Calculated properties

According to HSE06, rhombohedral HfCuNSe in R-3m has a formation energy of -1.13 eV per atom.
At the r2SCAN level, tetragonal In3FeCu4Te8 in P-4 shows a formation energy of -0.29 eV per atom.